Calculated properties

Within PBE+D3(BJ), SnReS2Se2 (P3m1) is found to have a density of states at the Fermi level of 0.487 states/eV per atom.